| Crystal | Space group | System | Method | Remark | Result |
|---|---|---|---|---|---|
| ScPtIn2 | Cmcm | (001) surface, 3.8 Å film | PBEsol | - | density of states within about 0.2 eV of the Fermi level 1.501 states/eV per atom |
| CoSc₂SiGe(010) surface | C2/m | thickness t = 7.8 Å | PBEsol | - | density of states within about 0.2 eV of the Fermi level 0.966 states/eV per atom |
| Y5Sn3 | I4/mcm | (100) surface, 11.9 Å film | optPBE-vdW | - | density of states within about 0.2 eV of the Fermi level 1.111 states/eV per atom |
| CuNiLaCa(110) surface | Amm2 | thickness t = 8.5 Å | HSE06 | - | density of states within about 0.2 eV of the Fermi level 0.557 states/eV per atom |
| IrCu3Al6 | - | (11-20) film, about 8 Å thick, with Ti for the outermost Al | LDA | - | density of states within about 0.2 eV of the Fermi level 0.900 states/eV per atom; largest spin moment on one atom 0.012 μB |
| YTe₂(100) surface | P4/nmm | thickness t = 19.7 Å | optPBE-vdW | doubtful | density of states within about 0.2 eV of the Fermi level 0.247 states/eV per atom |
| Y₃MgN | - | (10-10) thin film, around 8 Å thick, {211} surface in the parent cubic setting | PBEsol | - | density of states within about 0.2 eV of the Fermi level 0.979 states/eV per atom |
| InZr₂Mg(100) surface | I4/mmm | thickness t = 6.5 Å | r²SCAN | - | density of states within about 0.2 eV of the Fermi level 1.226 states/eV per atom |
| RhTi₂Si₂ | P4/mbm | - | r²SCAN | - | density of states within about 0.2 eV of the Fermi level 0.500 states/eV per atom |
| Heusler InCu₂Nd(110) surface | - | thickness t = 4.7 Å | PBEsol | doubtful | density of states within about 0.2 eV of the Fermi level 2.044 states/eV per atom |
| ZnIrZr₂(010) surface | P2₁/m | thickness t = 8.6 Å | PBEsol | - | density of states within about 0.2 eV of the Fermi level 0.716 states/eV per atom |
| LaIr2GaGe | P4/nmm | (100) surface, 8.4 Å film | PBEsol | - | density of states within about 0.2 eV of the Fermi level 0.584 states/eV per atom |